When Ni2V4O9 (C2/c, no. 15) is calculated with r2SCAN+U+rVV10, the calculated density is 5.22 g/cm³ and the energy relative to competing phases is 20 meV/atom.
When CuSn2As3 (Cc, no. 9) is calculated with DFT (r2SCAN), the calculated density is 5.69 g/cm³, the energy relative to competing phases is -48 meV/atom, the energy of cohesion is 3.27 eV atom⁻¹ and the DOS at the Fermi level is 0.01 per eV per atom.
When CsCl-type TiFe is calculated with DFT (r2SCAN), the calculated density is 6.77 g/cm³ and the DOS at the Fermi level is 0.19 per eV per atom. Measurements on it find a density of 6.5 g/cm³ (298 K, as-cast).
We ran DFT (PBEsol) on LaFeSi (P4/nmm, no. 129) and found that its calculated density is 6.43 g/cm³, its energy relative to competing phases is -63 meV/atom and its DOS at the Fermi level is 0.94 per eV per atom.
When Ti6SiN4 (P6_3/mmc, no. 194) is calculated with DFT (r2SCAN), the calculated density is 4.98 g/cm³, the energy relative to competing phases is 104 meV/atom, the energy of cohesion is 6.27 eV atom⁻¹ and the DOS at the Fermi level is 0.59 per eV per atom.
When CuZnW2O8 (P1, no. 1) is calculated with r2SCAN+U, the calculated density is 7.82 g/cm³ and the energy relative to competing phases is 5 meV/atom.
When LiH3As2O7 (P-1, no. 2) is calculated with DFT (r2SCAN), the calculated density is 2.88 g/cm³, the energy relative to competing phases is 44 meV/atom and the energy of cohesion is 3.96 eV atom⁻¹.
When Hf3Ge2 (P4/mbm, no. 127) is calculated with DFT (r2SCAN), the calculated density is 12.06 g/cm³, the energy of cohesion is 6.13 eV atom⁻¹ and the DOS at the Fermi level is 0.606 per eV per atom.